[r2SCAN] Sn₄Ga₃MgSr₂ (#21), Sb at the Sn position (Sb_Sn) (site 1 of 3), 1-in-12 replacement: density of states N(E) averaged over approximately EF ± 0.4 eV = 0.306 states/eV per atom
[LDA] ordered CdS₀.₄Te₀.₆ (#44), neutral vacant Cd site (Va_Cd) (next to 4 Te), 30-atom cell, chemical potentials of the pure elements (remark: doubtful: it includes the strain energy of another functional's geometry): defect formation enthalpy ΔHf = 2.75 eV
[r2SCAN] Pd₆Y₂B (#166), (0001) surface, d_slab = 9.3 Å: density of states N(E) averaged over approximately EF ± 0.2 eV = 0.408 states/eV per atom
[r2SCAN+SOC] In₃Pd₂ (#164), Sn at the Pd position (Sn_Pd), x_Sn = 25%: density of states N(E) averaged over approximately EF ± 0.4 eV = 0.412 states/eV per atom
[PBEsol] Sc6CuTeSe (P-6): volume per atom = 20.2 Å^3/atom
[PBEsol] Hf2ZrCoNi2Al3 (Amm2): volume per atom = 15.3 Å^3/atom
[PBEsol] Ti₃SiO₈ (#6), vanadium at the Ti position (site 3 of 3), 1-in-6 replacement: substitution energy E_sub = 2.63 eV
[r2SCAN+rVV10] stannite HgCu₂GeS₄: calculated largest gap near EF = 0.314 eV, calculated HOMO-LUMO energy gap ΔEHL = 0.314 eV; vs lab value: HgCu2GeS4 (high-temperature orthorhombic, Pmn21): band gap = 1.6 eV
[r2SCAN+SOC] CsC₂N₅ (#15), (0 0 1) surface, d_slab = 15.0 Å: calculated band gap = 4.74 eV
[r2SCAN+rVV10] TiZrHf₂Se₈ (#10), vanadium at the Hf position, 1-in-6 replacement (remark: doubtful: it includes the strain energy of another functional's geometry): substitution energy E_sub = 2.50 eV
[LDA] CdZn2Te3 (P3m1): calculated largest gap near EF = 0.664 eV, calculated HOMO-LUMO energy gap ΔEHL = 0.664 eV
[r2SCAN+SOC] TaYGe (#129): volume per atom = 21.1 Å^3/atom
[r2SCAN] Zn₄ScLa₅, (110)-oriented film, ~8 Å thick: workfunction = 3.08 eV
[PBEsol] InPtMg₂Sr (#107), neutral Mg antisite on the Pt site (Mg_Pt), 25 atoms per supercell: density of states N(E) averaged over approximately EF ± 0.4 eV = 0.542 states/eV per atom
[r2SCAN] ordered Ga₀.₈Al₀.₂As (#119), neutral Ga antisite on the Al site (Ga_Al), 50-atom cell, chemical potentials of the pure elements: defect formation enthalpy ΔHf = 0.34 eV
[PBEsol] Li4ZnN2 (R-3m), (11-20) surface, 3.6 Å film: electron affinity = 2.17 eV
[LDA] MoRbPO₅Cl (#129), (1 0 0) surface, d_slab = 12.9 Å: highest spin moment of any atom = 0.763 μ_B
[PBEsol] Ti₂CoSi₂ (#127): density of states N(E) averaged over approximately EF ± 0.4 eV = 0.531 states/eV per atom
[r2SCAN] GaIn₆PAs₆ (#1), neutral vacant In site (Va_In) (site 4 of 6), 42 atoms per supercell (remark: doubtful: the moment doesn't fit the electron count, so bands are partly filled on this k-mesh): total spin moment per cell = 1.33 μ_B, highest spin moment of any atom = 0.505 μ_B
[HSE06+D3(BJ)] VW₃S₇Se (#6), neutral vacant S site (Va_S) (site 2 of 7), 24 atoms per supercell (remark: doubtful: the cells may be in different spin or electronic states, so their differences needn't come from the stated change): density of states N(E) averaged over approximately EF ± 0.4 eV = 0.197 states/eV per atom
[r2SCAN+SOC] HfZr2MoC4 (R3m), (11-20) surface, 8.1 Å film: workfunction = 3.43 eV
[PBEsol+D3(BJ)] Si2Te2I (P-1): me* = 0.78 m0
[PBEsol] ZnCa₃ (#62): calculated band gap = 0.00 eV
[LDA] Cu₅AgPt₄ (#123), (1 0 1) surface, d_slab = 8.1 Å: density of states N(E) averaged over approximately EF ± 0.2 eV = 0.807 states/eV per atom